Calculated properties

| Formula | Functional | Remark | Result |
|---|---|---|---|
| non-crystalline Hf₀.₄₆Al₀.₂₄La₀.₂₄Ti₀.₀₆O₁.₇₆ | r2SCAN with HSE06's shift | a learned potential made the glass | calculated optical gap E_opt from Tauc extrapolation 4.64 eV; n at 633 nm 2.023 |
| a-Ni₀.₆₉La₀.₁₆Hf₀.₁₅ | r²SCAN | a learned potential made the glass | density (d) 9.464 g/cc; average bond length 2.751 angstrom; ΔE_form -0.256 eV/atom |
| non-crystalline Si₀.₁₉As₀.₁₅Sb₀.₁₂S₀.₅₄ | r2SCAN with HSE06's shift | a learned potential made the glass; this method failed a lab check: Tauc gap, between like materials | calculated optical gap E_opt from Tauc extrapolation 1.93 eV |
| non-crystalline silicon aluminum boron oxynitride (Al/(Si+Al+B) = 0.22, B/(Si+Al+B) = 0.12, N/(N+O) = 0.18) | r2SCAN with HSE06's shift | a learned potential made the glass | calculated optical gap E_opt from Tauc extrapolation 5.97 eV; n at 633 nm 1.592 |
| non-crystalline aluminum hafnium oxynitride (Hf/(Al+Hf) = 0.3, N/(N+O) = 0.4) | r²SCAN | a learned potential made the glass | static relative permittivity εr 13.4 |
| non-crystalline Ta₀.₅₈Ga₀.₁₉Ti₀.₁₆Nb₀.₀₇O₂.₂₃ | r²SCAN | a learned potential made the glass | static relative permittivity εr 20.3 |
| non-crystalline In₀.₆₁Ga₀.₃₂Zn₀.₀₇O₁.₄₇ | r2SCAN with HSE06's shift | a learned potential made the glass | n at 633 nm 2.058 |
| non-crystalline Ge₀.₂₄As₀.₃₂Te₀.₄₄ | r2SCAN with HSE06's shift | a learned potential made the glass; this method failed a lab check: Tauc gap, between like materials | calculated optical gap E_opt from Tauc extrapolation 0.642 eV |
| non-crystalline Ge₀.₁Sb₀.₁₄Te₀.₇₆ | r2SCAN+D3 | a learned potential made the glass | energy of formation per atom 0.0502 eV/atom |
| non-crystalline Al₀.₆₉Ba₀.₁₇Hf₀.₁₄O₁.₄₈₅ | r2SCAN+rVV10 | a learned potential made the glass | density (d) 4.467 g/cc; elastic modulus (E) 103 GPa; mean cationic coordination number ⟨CN⟩ 5.09; average bond length 2.104 angstrom; ΔE_form -3.32 eV/atom |
| non-crystalline Ge₀.₀₅Si₀.₁₃Se₀.₈₂ | r²SCAN | a learned potential made the glass | static relative permittivity εr 7.05 |
| non-crystalline Hf₀.₅Ti₀.₃Sr₀.₂O₁.₈ | r²SCAN | a learned potential made the glass | static relative permittivity εr 20.4 |
| non-crystalline strontium silicon oxynitride (Si/(Sr+Si) = 0.49, N/(N+O) = 0.4) | a learned potential | - | mass per unit volume 3.785 g/cc; total atomic number density 66.08 atoms/nm³; mean cationic coordination number 5.392 |
| non-crystalline silicon zirconium lanthanum oxynitride (Zr/(Si+Zr+La) = 0.19, La/(Si+Zr+La) = 0.15, N/(N+O) = 0.16) | r2SCAN+rVV10 | a learned potential made the glass | density (d) 3.732 g/cc; elastic modulus (E) 88.8 GPa; mean cationic coordination number ⟨CN⟩ 4.73; average bond length 1.945 angstrom; ΔE_form -2.86 eV/atom |
| non-crystalline silicon calcium yttrium oxynitride (Ca/(Si+Ca+Y) = 0.17, Y/(Si+Ca+Y) = 0.11, N/(N+O) = 0.39) | r²SCAN | a learned potential made the glass | static relative permittivity εr 9.26 |
| amorphous Ge8Se77S15 | r2SCAN+rVV10 | a learned potential made the glass | density (d) 3.959 g/cc; elastic modulus (E) 13.1 GPa; average number of nearest neighbors per atom 2.16; average bond length 2.326 angstrom; ΔE_form 0.0242 eV/atom |
| non-crystalline Ti₀.₇₃Nb₀.₂₇O₂.₁₃₅ | r2SCAN with HSE06's shift | a learned potential made the glass | calculated optical gap E_opt from Tauc extrapolation 4.09 eV; n at 633 nm 2.363 |
| amorphous Hf30Zr30Ta28Si12 oxide | r²SCAN | a learned potential made the glass | static relative permittivity εr 16.7 |
| non-crystalline Hf₀.₇₂Ba₀.₁₈Al₀.₁O₁.₇₇ | r2SCAN with HSE06's shift | a learned potential made the glass | calculated optical gap E_opt from Tauc extrapolation 5.64 eV; n at 633 nm 1.974 |
| non-crystalline Sn₀.₅₈Zn₀.₂₂Hf₀.₁₄In₀.₀₆O₁.₇₅ | r2SCAN with HSE06's shift | a learned potential made the glass | n at 633 nm 2.059 |
| amorphous Ag22Ga20Se58 | r2SCAN with HSE06's shift | a learned potential made the glass | n at 1550 nm 3.003 |
| non-crystalline Sc₀.₂₉Ti₀.₂₇Zr₀.₂₅La₀.₁₉O₁.₇₆ | r2SCAN+rVV10 | a learned potential made the glass | density (d) 4.835 g/cc; elastic modulus (E) 112 GPa; mean cationic coordination number ⟨CN⟩ 6.22; average bond length 2.167 angstrom; ΔE_form -3.64 eV/atom |
| non-crystalline aluminum hafnium zirconium oxynitride (Hf/(Al+Hf+Zr) = 0.22, Zr/(Al+Hf+Zr) = 0.22, N/(N+O) = 0.11) | r²SCAN | a learned potential made the glass | static relative permittivity εr 14.3 |
| non-crystalline Ge₀.₃₆P₀.₀₇Se₀.₅₁S₀.₀₆ | r2SCAN+rVV10 | a learned potential made the glass | density (d) 4.200 g/cc; elastic modulus (E) 22.4 GPa; average number of nearest neighbors per atom 2.76; average bond length 2.378 angstrom; ΔE_form -0.153 eV/atom |
| non-crystalline Ge₀.₃₇Te₀.₂₉Se₀.₂₈S₀.₀₆ | r²SCAN | a learned potential made the glass | static relative permittivity εr 14.5 |
| amorphous As50Ga11Te39 | r2SCAN with HSE06's shift | a learned potential made the glass | n at 1550 nm 4.183 |
| non-crystalline Ta₀.₆₃Hf₀.₂₄Si₀.₁₃O₂.₃₁₅ | r²SCAN | a learned potential made the glass | static relative permittivity εr 13.1 |
| non-crystalline Nb₀.₄₈La₀.₄₅Si₀.₀₇O₂.₀₁₅ | r2SCAN with HSE06's shift | a learned potential made the glass | calculated optical gap E_opt from Tauc extrapolation 4.70 eV; n at 633 nm 2.051 |
| amorphous Ta71Ti21Ge8 oxide | r²SCAN | a learned potential made the glass | static relative permittivity εr 19.6 |
| non-crystalline Sn₀.₇₆Zn₀.₂₄Ox | r2SCAN+rVV10 | a learned potential made the glass | density (d) 6.438 g/cc; elastic modulus (E) 120 GPa; mean cationic coordination number ⟨CN⟩ 5.58; average bond length 2.058 angstrom; ΔE_form -1.71 eV/atom |
| non-crystalline In₀.₀₆Ge₀.₂₂Se₀.₇₂ | r2SCAN with HSE06's shift | a learned potential made the glass | n at 1550 nm 2.507 |
| non-crystalline Zn₀.₄In₀.₃₄Sn₀.₂₆O₁.₄₃ | r2SCAN+rVV10 | a learned potential made the glass | density (d) 6.441 g/cc; elastic modulus (E) 115 GPa; mean cationic coordination number ⟨CN⟩ 5.26; average bond length 2.084 angstrom; ΔE_form -1.71 eV/atom |